{"formula": "ordered Ge1.5Si1.5C", "sg": "Pmm2", "case": "-1.2% uniaxial deformation along [001]", "xc": "HSE", "calculated smallest direct gap [eV]": 0.507}
{"formula": "ScCa3NSb2", "sg": "Immm", "xc": "HSE", "calculated smallest direct gap [eV]": 0.823}
{"formula": "cotunnite HfO2", "sg": "Pnma", "xc": "B3LYP", "calculated smallest direct gap [eV]": 5.378, "measured": "HfO2 (phase not stated): smallest direct gap = 5.9 eV"}
{"formula": "SnS2", "sg": "R-3m", "case": "+1.2% uniaxial strain along [1-100]", "xc": "HSE06+D3", "calculated smallest direct gap [eV]": 2.358, "energy relative to the unstrained cell [meV/atom]": 1.064, "uniaxial stress, positive in tension [GPa]": 1.413, "measured": "unstrained SnS2 (CdI2 type (C6), P-3m1): smallest direct gap = 2.88 eV (direct transition, optical absorption)"}
{"formula": "paraelectric TaLiO3", "xc": "PBEsol+U", "calculated smallest direct gap [eV]": 3.279, "measured": "TaLiO3 (R3c): smallest direct gap = 4.9 eV (298 K)"}
{"formula": "Cs2InF5", "sg": "P4/mmm", "case": "+1.5% biaxial strain in the (001) plane, other dimensions held", "xc": "RS-DDH", "calculated smallest direct gap [eV]": 9.842}
{"formula": "Ba4Zr3S10", "sg": "I4/mmm", "xc": "GGA-PBEsol", "calculated smallest direct gap [eV]": 0.626}
{"formula": "Cu2ScLuO2Se2", "sg": "P4mm", "case": "at 20 gigapascals", "xc": "r²SCAN", "calculated smallest direct gap [eV]": 2.327}
{"formula": "Ta2NaKO6", "sg": "Amm2", "case": "+3% isotropic strain within the (001) plane", "xc": "HSE06@PBE", "calculated smallest direct gap [eV]": 4.076}
{"formula": "Hg2AuAg3O8", "sg": "P-1", "xc": "evGW0@r2SCAN", "calculated smallest direct gap [eV]": 1.888}
{"formula": "CaH2S2", "sg": "P-3m1", "xc": "revPBE0", "calculated smallest direct gap [eV]": 5.850}
{"formula": "CdCaOS", "sg": "P63mc", "case": "+1% uniaxial deformation along [0001]", "xc": "HSE", "calculated smallest direct gap [eV]": 2.775}